First-principles data

We ran MACE-MPA-0 (machine-learned potential) on BaCdC2O6 in R-3m and found that its shear modulus (Hill average) is 20.10 GPa, its Young's modulus (Hill average) is 54.67 GPa, its elastic constant C11 is 126.4 GPa, its elastic constant C12 is 57.73 GPa, its elastic constant C13 is 41.86 GPa and its elastic constant C33 is 76.32 GPa. When Ge6S5Se in Amm2 (at 1 GPa) is calculated with DFT (LDA), the calculated band gap is 0.00 eV. We ran HSEsol on B2NP in P3m1 and found that its calculated band gap is 0.92 eV. When TaNbC2 in Pmm2 is calculated with DFT (PBEsol), the volume is 11.3 Å³/atom. When Ta3WMo3 in R3m (-0.75% biaxial strain in the (0001) plane) is calculated with EAM (force field), the volume is 16.5 Å³/atom. We ran DFT (PBE) on La2RuAlO6 in R-3 (ε = -1.5% along [0001], all other strain components zero) and found that its net moment is 0.10 μB/atom. When GeBiSbS4 in I-4m2 is calculated with MACE-MPA-0 (machine-learned potential), the lowest optical phonon at the zone centre (negative if imaginary) is -165.0 cm⁻¹. When ordered In0.8Ga0.2P0.2Sb0.8 in Cm (-1% biaxial strain parallel to (010)) is calculated with DFT (PBE), the volume is 32.4 Å³/atom.